Zr4Ru (P-1, no. 2) by PET-OMAD-S (machine-learned potential) -> Voigt–Reuss–Hill shear modulus 40.05 GPa, isotropic Young's modulus in the Voigt–Reuss–Hill (VRH) scheme 106.4 GPa, ν_VRH 0.328, polycrystalline longitudinal elastic wave velocity vl 4.490 km s⁻¹, transverse elastic wave velocity in the polycrystal 2.272 km s⁻¹, Debye characteristic temperature from elastic data 279.6 K